When a Ga atom (bonded to 4 O; 2.48 Å from the defect) at an O vacancy (charge +2; the missing O was bonded to 3 In and 1 Ga; nearest metals In at 1.7 Å, Ga at 2.5 Å, In at 2.5 Å, In at 2.6 Å and Zn at 3.0 Å) in reduced-density amorphous InGaZnO4 (ρ = 5.53 g cm⁻³) is calculated with LAK on r2SCAN geometries (remark: such values missed their lab check; a learned potential made the glass; includes a lasting rearrangement of the glass), the ⁷¹Ga C_Q is 19.7 MHz.

We ran HSE06 on r2SCAN geometries on a Ga atom (bonded to 4 O; 3.95 Å from the defect) at an O vacancy holding two H (charge 0; as two H on metals; the missing O was bonded to 1 In and 3 Ga; nearest metals Ga at 2.1 Å, Ga at 2.1 Å, In at 2.3 Å, Ga at 2.8 Å and In at 3.5 Å) in amorphous indium-gallium oxide (1:5 In:Ga) (remark: such values missed their lab check; a learned potential made the glass) and found that its ⁷¹Ga C_Q is -19.7 MHz.

We ran HSE06 on r2SCAN geometries on a Ga atom (bonded to 4 O; 2.84 Å from the defect) at interstitial H (charge +1; as a hydroxyl; nearest metals Zn at 2.3 Å, Zn at 2.6 Å, In at 2.6 Å, In at 2.6 Å and Ga at 2.8 Å) in amorphous 5:1:3 indium-gallium-zinc oxide (remark: such values missed their lab check; a learned potential made the glass; the sign means little, as η is near 1) and found that its ⁷¹Ga C_Q is -20.2 MHz.

When a Ga atom (neighbours O at 1.80, 1.85, 1.85 and 1.93 Å; nearest metal In at 2.92 Å; 2.48 Å from the defect) at an O vacancy (charge +2; the missing O was bonded to 1 In and 2 Ga; nearest metals Ga at 2.1 Å, In at 2.4 Å, Ga at 2.5 Å, Ga at 3.2 Å and Ga at 3.4 Å) in amorphous In-Ga-Zn oxide (In:Ga:Zn = 1:2:1) is calculated with HSE06 on r2SCAN geometries (remark: such values missed their lab check; a learned potential made the glass), the ⁷¹Ga C_Q is 23.8 MHz and the EFG tensor asymmetry is 0.59.

When a Ga atom (bonded to 4 O; to 5 O without the defect; 2.54 Å from the defect) at an O vacancy holding one H (charge +1; as H on metal; the missing O was bonded to 3 Ga; nearest metals Ga at 1.7 Å, Ga at 1.9 Å, Ga at 2.5 Å, Ga at 3.1 Å and Ga at 3.5 Å) in amorphous Ga2O3 (a-Ga2O3) is calculated with r2SCAN (remark: such values missed their lab check; a learned potential made the glass), the ⁷¹Ga C_Q is 46.2 MHz and the EFG tensor asymmetry is 0.30.

When a Ga atom (bonded to 4 O at 1.82 to 1.86 Å) in amorphous In-Ga-Zn oxide (In:Ga:Zn = 2:1:2) (defect-free, quenched sample 2) is calculated with HSE06 on r2SCAN geometries (remark: such values missed their lab check; a learned potential made the glass), the ⁷¹Ga C_Q is 12.4 MHz.

When a Ga atom (bonded to 4 O; 2.85 Å from the defect) at interstitial H (charge -1; as a hydroxyl; nearest metals In at 2.6 Å, In at 2.7 Å, In at 2.7 Å, Zn at 2.8 Å and Ga at 2.9 Å) in amorphous 5:1:6 indium-gallium-zinc oxide is calculated with r2SCAN (remark: such values missed their lab check; a learned potential made the glass; metals trap two of the electrons, and in HSE06 such forms are almost never as stable as charge +1; includes a lasting rearrangement of the glass), the ⁷¹Ga C_Q is 22.6 MHz and the EFG tensor asymmetry is 0.73.

When a Ga atom (bonded to 4 O; 2.84 Å from the defect) at interstitial H (charge -1; as H on metal; nearest metals Ga at 1.8 Å, In at 1.9 Å, Ga at 2.8 Å, In at 3.1 Å and In at 3.3 Å) in amorphous 2:2:1 indium-gallium-zinc oxide is calculated with HSE06 on r2SCAN geometries (remark: such values missed their lab check; a learned potential made the glass; usually not the lowest form at this charge), the ⁷¹Ga C_Q is -19.9 MHz.

When a Ga atom (bonded to 4 O; to 5 O without the defect; 2.21 Å from the defect) at an O vacancy (charge 0; the missing O was bonded to 1 In, 2 Ga and 1 Zn; nearest metals In at 1.7 Å, Ga at 2.0 Å, Zn at 2.1 Å, Ga at 2.2 Å and In at 3.7 Å) in amorphous 3:1:2 indium-gallium-zinc oxide is calculated with HSE06 on r2SCAN geometries (remark: such values missed their lab check; a learned potential made the glass; it may ionize in a larger cell; the sign means little, as η is near 1), the ⁷¹Ga C_Q is -19.9 MHz.

When a Ga atom (bonded to 4 O; 2.88 Å from the defect) at an O vacancy holding one H (charge +1; as H on metal; the missing O was bonded to 1 In and 2 Ga; nearest metals Ga at 1.9 Å, In at 2.5 Å, Ga at 2.9 Å, Ga at 2.9 Å and Ga at 3.3 Å) in amorphous In-Ga-Zn oxide (In:Ga:Zn = 1:4:1) is calculated with r2SCAN (remark: such values missed their lab check; a learned potential made the glass), the ⁷¹Ga C_Q is -11.4 MHz and the EFG tensor asymmetry is 0.64.

When a Ga atom (bonded to 4 O at 1.83 to 1.87 Å) in amorphous gallium-zinc oxide (2:1 Ga:Zn) (quenched sample no. 1, free of defects) is calculated with HSE06 on r2SCAN geometries (remark: such values missed their lab check; a learned potential made the glass), the ⁷¹Ga C_Q is -16.3 MHz.

When a Ga atom (bonded to 4 O; 3.60 Å from the defect) at an O vacancy holding one H (charge +1; as H on metal; the missing O was bonded to 1 In and 3 Zn; nearest metals Zn at 1.7 Å, Zn at 1.9 Å, In at 2.2 Å, Zn at 2.5 Å and Ga at 3.6 Å) in amorphous In-Ga-Zn oxide (In:Ga:Zn = 1:1:4) is calculated with LAK on r2SCAN geometries (remark: such values missed their lab check; a learned potential made the glass; the sign means little, as η is near 1), the ⁷¹Ga C_Q is 11.0 MHz.

When a Ga atom (bonded to 6 O; to 5 O without the defect; 2.83 Å from the defect) at interstitial H (charge +1; as a hydroxyl; nearest metals In at 2.6 Å, In at 2.8 Å, Ga at 2.8 Å, In at 2.9 Å and Ga at 3.1 Å) in amorphous In-Ga-Zn oxide (In:Ga:Zn = 2:1:1) is calculated with r2SCAN (remark: such values missed their lab check; a learned potential made the glass; the sign means little, as η is near 1), the ⁷¹Ga C_Q is 4.1 MHz and the EFG tensor asymmetry is 0.98.

When a Ga atom (bonded to 4 O; 3.45 Å from the defect) at an O vacancy (charge 0; the missing O was bonded to 1 In, 1 Ga and 1 Zn; nearest metals Ga at 1.5 Å, Zn at 1.6 Å, In at 2.1 Å, In at 3.2 Å and In at 3.4 Å) in amorphous 4:2:3 indium-gallium-zinc oxide is calculated with r2SCAN (remark: such values missed their lab check; a learned potential made the glass; the sign means little, as η is near 1), the ⁷¹Ga C_Q is -9.0 MHz and the EFG tensor asymmetry is 0.95.

We ran LAK on r2SCAN geometries on a Ga atom (bonded to 4 O; 3.03 Å from the defect) at an O vacancy (charge +2; the missing O was bonded to 2 Ga and 2 Zn; nearest metals Zn at 2.4 Å, Ga at 2.4 Å, Zn at 2.5 Å, Ga at 3.0 Å and Zn at 3.1 Å) in amorphous 1:3:6 indium-gallium-zinc oxide (remark: such values missed their lab check; a learned potential made the glass) and found that its ⁷¹Ga C_Q is 20.2 MHz.

We ran LAK on r2SCAN geometries on a Ga atom (bonded to 4 O; 3.94 Å from the defect) at an O vacancy holding one H (charge -1; as H on metal; the missing O was bonded to 1 In and 2 Ga; nearest metals Ga at 1.8 Å, Ga at 2.0 Å, Ga at 2.8 Å, In at 3.0 Å and Zn at 3.3 Å) in amorphous In-Ga-Zn oxide (In:Ga:Zn = 1:3:2) (remark: such values missed their lab check; a learned potential made the glass; metals trap two of the electrons, and in HSE06 such forms are almost never as stable as charge +1; includes a lasting rearrangement of the glass) and found that its ⁷¹Ga C_Q is 6.6 MHz.

When a Ga atom (bonded to 5 O; 2.50 Å from the defect) at an O vacancy holding two H (charge +2; as one H on metal and a hydroxyl; the missing O was bonded to 3 Ga; nearest metals Ga at 1.8 Å, Ga at 1.9 Å, Ga at 2.2 Å, Ga at 3.4 Å and Ga at 3.7 Å) in amorphous Ga-Zn oxide (Ga:Zn = 5:1) is calculated with LAK on r2SCAN geometries (remark: such values missed their lab check; a learned potential made the glass), the ⁷¹Ga C_Q is -20.2 MHz.

We ran HSE06 on r2SCAN geometries on a Ga atom (bonded to 4 O at 1.79 to 1.91 Å) in amorphous In-Ga oxide (In:Ga = 1:2) (defect-free, quenched sample 2) (remark: such values missed their lab check; a learned potential made the glass; the sign means little, as η is near 1) and found that its ⁷¹Ga C_Q is -19.1 MHz.